DFT (r2SCAN) run on intermetallic Ba₂ScPt₄Sn₃ (space group P-4m2, #115) finished: λ at the reflectance dip = 560 nm, reflectance at the dip minimum = 42 %
DFT (r2SCAN) run on intermetallic Sr₂MgRh₂ (space group Immm, #71) finished: λ at the reflectance dip = 510 nm, reflectance at the dip minimum = 44 %
DFT (r2SCAN) run on ytterbium germanide (Yb₃Ge₅) (space group P-62m, #189) finished: λ at the reflectance dip = 660 nm, reflectance at the dip minimum = 48 %
DFT (r2SCAN) run on intermetallic CuAu₂Zn₈ (space group C2/m, #12) finished: λ at the reflectance dip = 520 nm, reflectance at the dip minimum = 63 %
DFT (r2SCAN) run on molybdenum chromium aluminum boride (MoCrAl₂B₂) (space group Amm2, #38) finished: λ at the reflectance dip = 460 nm, reflectance at the dip minimum = 46 %
DFT (r2SCAN) run on intermetallic MnRuRhSn (space group F-43m, #216) finished: λ at the reflectance dip = 580 nm, reflectance at the dip minimum = 46 %
DFT (r2SCAN) run on intermetallic La₄Ru₂Zn (space group R-3m, #166) finished: λ at the reflectance dip = 660 nm, reflectance at the dip minimum = 49 %
DFT (r2SCAN) run on Y2Ru5AlSi2 (space group P4/mbm) finished: λ at the reflectance dip = 610 nm, reflectance at the dip minimum = 41 %
DFT (r2SCAN) run on intermetallic Sc₂Ir (space group Fd-3m, #227) finished: λ at the reflectance dip = 670 nm, reflectance at the dip minimum = 52 %
r2SCAN+rVV10 run on RbPTeSe3 (space group C2/m) finished: λ at the reflectance dip = 620 nm, reflectance at the dip minimum = 23 %
DFT (r2SCAN) run on intermetallic Ca₂Pd₃Al (space group R-3m, #166) finished: λ at the reflectance dip = 460 nm, reflectance at the dip minimum = 44 %
DFT (r2SCAN) run on Ta2NbRh (space group Fm-3m) finished: λ at the reflectance dip = 700 nm, reflectance at the dip minimum = 57 %